At the DFT-LDA level, Al$_3$AsPSb (P3m1) shows an elastic constant C13 of 37.41 GPa, an elastic constant C33 of 141.0 GPa, an elastic constant C44 of 33.28 GPa, a Poisson's ratio (Hill average) of 0.270 and a Vickers hardness (empirical estimate) of 5.809 GPa.

According to DFT (PBEsol), InO$_4$ScZn (R3m) has an elastic constant C13 of 99.75 GPa, an elastic constant C33 of 232.6 GPa, an elastic constant C44 of 51.30 GPa, a Poisson's ratio (Hill average) of 0.351, a longitudinal speed of sound in a polycrystal of 6.506 km/s and a transverse speed of sound in a polycrystal of 3.118 km/s.

According to DFT (PBE), MgSe$_2$Zn (P3m1) has an elastic constant C13 of 31.62 GPa, an elastic constant C33 of 89.43 GPa and an elastic constant C44 of 16.26 GPa.

According to PBE+D3(BJ), Ga$_2$In$_2$SSe$_3$ (P3m1) has an elastic constant C13 of 11.05 GPa, an elastic constant C33 of 39.75 GPa and an elastic constant C44 of 8.65 GPa.

At the DFT (PBEsol) level, HfO$_6$Sr$_2$Ti (I4/m) shows an elastic constant C13 of 109.7 GPa, an elastic constant C33 of 360.4 GPa and an elastic constant C44 of 61.84 GPa.

According to DFT (PBE), Al$_2$AsP (R$\bar{3}$m) has an elastic constant C13 of 63.12 GPa, an elastic constant C33 of 145.3 GPa and an elastic constant C44 of 54.26 GPa.

According to DFT (PBEsol), MoN$_2$Ta (P$\bar{3}$m1) has an elastic constant C13 of 213.5 GPa, an elastic constant C33 of 819.0 GPa and an elastic constant C44 of 286.9 GPa.

According to PBE+D3(BJ), BiI$_6$Sb (R3) has an elastic constant C13 of 8.14 GPa, an elastic constant C33 of 22.66 GPa, an elastic constant C44 of 7.92 GPa and a Poisson's ratio (Hill average) of 0.266.

According to DFT (PBE), Al$_5$As$_2$P$_3$ (R3m) has an elastic constant C13 of 38.21 GPa, an elastic constant C33 of 152.2 GPa, an elastic constant C44 of 38.86 GPa, a Poisson's ratio (Hill average) of 0.258, a Vickers hardness (empirical estimate) of 6.653 GPa and a longitudinal speed of sound in a polycrystal of 6.862 km/s.

According to PBE+D3(BJ), GaInSe$_2$ (R3m) has an elastic constant C13 of 12.20 GPa, an elastic constant C33 of 36.62 GPa and an elastic constant C44 of 11.28 GPa.

At the DFT (PBE) level, Al4P3As (R3m) shows an elastic constant C13 of 39.63 GPa, an elastic constant C33 of 156.6 GPa, an elastic constant C44 of 39.85 GPa, a Poisson's ratio (Hill average) of 0.259, a Vickers hardness (empirical estimate) of 6.824 GPa and a longitudinal speed of sound in a polycrystal of 7.222 km/s.

According to DFT (PBEsol), Al$_2$AsInP$_2$ (P3m1) has an elastic constant C13 of 41.19 GPa, an elastic constant C33 of 144.8 GPa and an elastic constant C44 of 32.50 GPa.

At the DFT (PBE) level, HgO$_6$TeW (P$\bar{4}$2$_1$m) shows an elastic constant C13 of 19.22 GPa, an elastic constant C33 of 39.80 GPa and an elastic constant C44 of 12.17 GPa.